First-principles data

| Formula | Space group | Functional | Remark | Result |
|---|---|---|---|---|
| orthorhombic titanium monoboride (101) grown on cubic SrN2O6(100) | - | r2SCAN+rVV10 | - | closest atomic contact across the interface 1.83 angstrom; dipole-induced potential shift at the interface -0.648 eV |
| F-43m TmNiSb(110) on I-42d CuGaSe2(110) | - | r2SCAN+rVV10 | - | work of interfacial separation 1.36 J/m2; closest atomic contact across the interface 2.27 angstrom; dipole-induced potential shift at the interface -1.05 eV |
| GaSe on SnSe2 | - | r2SCAN+rVV10 with HSE06 band edges | this method failed a lab check: barrier for holes | valence-band edge of the bottom layer above that of the top layer -0.140 eV |
| β-Al0.25In0.5Ga1.25O3/β-In0.25Ga1.75O3 on β-Al0.25In0.5Ga1.25O3(−201) | - | a dielectric-dependent hybrid+SOC | this method failed a lab check: barrier for holes | valence-band edge of the first layer above that of the second layer 0.188 eV |
| Si/Si0.53125Ge0.46875 on Si0.75Ge0.25(110) | - | HSE06+SOC | - | conduction-band edge of the second layer above that of the first layer 0.213 eV; valence-band edge of the first layer above that of the second layer -0.383 eV; theoretical bandgap of the first layer 1.05 eV; theoretical bandgap of the second layer 0.882 eV |
| MgSe/Cd0.6875Mg0.3125S0.625Se0.375 on InP(001) | - | HSE06+SOC | - | conduction-band edge of the second layer above that of the first layer -0.894 eV; valence-band edge of the first layer above that of the second layer -0.323 eV; theoretical bandgap of the first layer 3.52 eV; theoretical bandgap of the second layer 2.31 eV |
| orthorhombic strontium hafnium oxide | Pnma | DFT (r2SCAN) | - | magnetic moment per atom 0.00 μB per atom |
| monolayer PtSeS stacked on monolayer zirconium disulfide | - | r2SCAN+rVV10 with HSE06 band edges | - | conduction-band edge of the top layer above that of the bottom layer 0.378 eV |
| cubic titanium cobalt antimonide (110) grown on tetragonal silver aluminum selenide (101) | - | r2SCAN+rVV10 | - | work of interfacial separation 1.44 J/m2; closest atomic contact across the interface 2.41 angstrom; dipole-induced potential shift at the interface -0.400 eV |
| cubic Co2FeGa(110) grown on cubic nickel disilicide (110) | - | r2SCAN+rVV10 | - | work of interfacial separation 4.14 J/m2; closest atomic contact across the interface 2.26 angstrom; Φ(film) − Φ(substrate) 0.0711 eV |
| Fm-3m Cu(110) on I23 Bi12SiO20(110) | - | r2SCAN+rVV10 | this method failed a lab check: work of separation | work of interfacial separation 1.08 J/m2 |
| cubic barium stannate (110)/orthorhombic scandium aluminate (100) heterojunction | - | r2SCAN+rVV10 with HSE06 band edges | - | valence-band edge of the film above that of the substrate 0.436 eV; conduction-band edge of the film above that of the substrate -3.51 eV |
| P6/mmm YSi2(10-10) on P42/nmc ZrO2(100), fit 3 | - | r2SCAN+rVV10 | this method failed a lab check: work of separation | work of interfacial separation 1.11 J/m2 |
| PtSi on Si(111), with segregated Li | - | DFT (r2SCAN) | - | interfacial energy 0.498 J/m2 |
| germanium/Ge0.875Sn0.125, strained to Si0.03125Ge0.84375Sn0.125 (001) | - | HSE06+SOC | - | conduction-band edge of the second layer above that of the first layer -0.117 eV; valence-band edge of the first layer above that of the second layer -0.0335 eV; theoretical bandgap of the first layer 0.427 eV; theoretical bandgap of the second layer 0.277 eV |
| Sr3(AsO4)2 | R-3m | r2SCAN+rVV10 | - | density 5.04 g/cc; energy above the lowest-energy combination of other phases -174 meV atom⁻¹; atomisation energy per atom 5.26 eV/atom |